DFT results

Crystal	Symmetry	Functional	Remark	Result	experiment
monoclinic RaBeSe₂	C2/c, monoclinic	r2SCAN+rVV10	-	volume 26.6 Å³ per atom	-
tetragonal CaPb₂(001) slab	I4₁/amd, tetragonal	learned potential, on a structure that it relaxed and DFT didn't	-	adsorption energy of H by a learned potential, which relaxed the structure 0.24 eV; adsorption energy of N by a learned potential, which relaxed the structure 0.70 eV; adsorption energy of H less that of N by a learned potential, which relaxed the structure -0.46 eV	-
orthorhombic Li₄SiTeS₃	Pnma, orthorhombic	DFT-r2SCAN	-	formation energy -1.19 eV per atom	-
H|Si1Ge1Si1|H at +0.5% strain with 4×10¹² holes per cm²	-	Quantum ESPRESSO (PBE, charged gate)	-	Stark shift of the gap -16 meV; gate voltage -0.150 V; capacitance-equivalent thickness 1.89 nm	-
monoclinic Li₈HgCd₃Cl₁₆	Pm, monoclinic	r2SCAN+rVV10	-	density 3.33 g/cm³; cohesive energy 3.10 eV/atom	-
rhombohedral K₄MgCl₆	R3̄c, rhombohedral	r2SCAN+rVV10	-	net magnetic moment 0.00 μB per atom	-
hexagonal CaAuAs	P6₃/mmc, hexagonal	r2SCAN+rVV10	-	net magnetic moment 0.00 μB per atom	-
threefold vacancy beside Al and Mg in polar HfO2 at Δμ(O) = −2 eV	-	our DFT code (r2SCAN, Freysoldt)	Fermi level 2 eV below the conduction edge	formation energy 1.68 eV	-
cubic LiPtAlSi	F4̄3m, cubic	DFT-r2SCAN	-	density 7.94 g/cm³; energy above competing phases 146 meV/atom; cohesive energy 4.49 eV/atom; states at Fermi level 0.11 per eV per atom	-
tetragonal PtCu	P4/mmm, tetragonal	DFT-PBE	-	density 15.47 g/cm³; energy above competing phases 38 meV/atom; cohesive energy 4.65 eV/atom; states at Fermi level 0.94 per eV per atom	PtCu (hongshiite, R-3m): density 15.75 g/cm³
tetragonal BaCaRuSi	P4/nmm, tetragonal	r2SCAN+rVV10	-	volume 29.8 Å³ per atom	-
Tl2CaXeSe2	R-3m	r2SCAN+rVV10	-	formation energy -0.98 eV per atom	-